Simulation summary

trigonal W₃V₈Ta (space group P3m1)
functional: r²SCAN
mean Bader charge (Ta): 0.54 e
mean Bader charge (V): 0.20 e
mean Bader charge (W): -0.70 e

YPt6Ga4 (space group P-6m2)
functional: r²SCAN
mean Bader charge (Y): 1.87 e
mean Bader charge (Pt): -0.78 e
mean Bader charge (Ga): 0.71 e

trigonal BaBAsO₅ (space group P3₁21)
functional: r²SCAN
mean Bader charge (Ba): 1.70 e
mean Bader charge (B): 2.44 e
mean Bader charge (As): 2.82 e
mean Bader charge (O): -1.39 e

trigonal Au₃RbSe₂ (space group P-3m1)
functional: r2SCAN+rVV10
mean Bader charge (Rb): 0.84 e
mean Bader charge (Au): -0.07 e
mean Bader charge (Se): -0.32 e

hexagonal InCu (space group P6/mmm)
functional: r²SCAN
mean Bader charge (Cu): -0.26 e
mean Bader charge (In): 0.26 e

triclinic C₂₀H₁₆N₄O₁₆Pr₂ (space group P-1)
functional: r2SCAN+rVV10
mean Bader charge (N): -1.35 e
mean Bader charge (H): 0.43 e
mean Bader charge (Pr): 2.35 e
mean Bader charge (C): 0.71 e
mean Bader charge (O): -1.28 e

orthorhombic In₃Nb₂Hf₃ (space group Immm)
functional: r²SCAN
mean Bader charge (Hf): 0.86 e
mean Bader charge (Nb): 0.06 e
mean Bader charge (In): -0.89 e

orthorhombic Er₂BaTe₄ (space group Pnma)
functional: r2SCAN+rVV10
mean Bader charge (Ba): 1.41 e
mean Bader charge (Er): 1.80 e
mean Bader charge (Te): -1.25 e

cubic Cu₆BiO₈ (space group Fm-3m)
functional: r2SCAN+U
mean Bader charge (Bi): 2.22 e
mean Bader charge (Cu): 1.12 e
mean Bader charge (O): -1.12 e

trigonal SnRh₂Tl₂S₆ (space group P-31m)
functional: r²SCAN
mean Bader charge (Tl): 0.64 e
mean Bader charge (Rh): 0.62 e
mean Bader charge (Sn): 1.64 e
mean Bader charge (S): -0.69 e

orthorhombic NdPrLa₂O₄Se₃ (space group Amm2)
functional: r²SCAN
mean Bader charge (La): 2.05 e
mean Bader charge (Pr): 2.13 e
mean Bader charge (Nd): 2.09 e
mean Bader charge (O): -1.38 e
mean Bader charge (Se): -0.93 e

cubic BiK₂Rb (space group Fm-3m)
functional: r2SCAN+rVV10
mean Bader charge (Rb): 0.68 e
mean Bader charge (K): 0.69 e
mean Bader charge (Bi): -2.06 e

Cs8CmO6 (space group P-1)
functional: r2SCAN+rVV10
mean Bader charge (Cs): 0.73 e
mean Bader charge (Cm): 2.20 e
mean Bader charge (O): -1.34 e

cubic InTlFr₂F₆ (space group Fm-3m)
functional: r²SCAN
mean Bader charge (Fr): 0.93 e
mean Bader charge (Tl): 0.88 e
mean Bader charge (In): 2.16 e
mean Bader charge (F): -0.82 e

tetragonal AuPd₄Ti₄ (space group I4/mmm)
functional: r²SCAN
mean Bader charge (Ti): 1.05 e
mean Bader charge (Pd): -0.83 e
mean Bader charge (Au): -0.71 e

trigonal Zn₂SrBaO₂Se₂ (space group P3m1)
functional: r²SCAN
mean Bader charge (Ba): 1.50 e
mean Bader charge (Sr): 1.58 e
mean Bader charge (Zn): 0.93 e
mean Bader charge (O): -1.40 e
mean Bader charge (Se): -1.08 e